Computed values

r2SCAN with HSE06 band edges run on α-quartz SiO2, Pd at an interstitial site (Pd_i), Δμi = 0 for all elements, relative to the elemental phases (remark: a lower state may be missing; not checked against measurements) finished: formation energy with Fermi level in mid gap = 3.55 eV, most stable charge with Fermi level in mid gap = 1 e
rev-vdW-DF2 with HSE06 band edges run on tetragonal TiBaO3, Ti-site Al (Al_Ti), Δμi = 0 for all elements, relative to the elemental phases (remark: the perfect host is probably unstable at 0 K; not checked against measurements) finished: formation energy with Fermi level in mid gap = 2.15 eV, most stable charge with Fermi level in mid gap = -1 e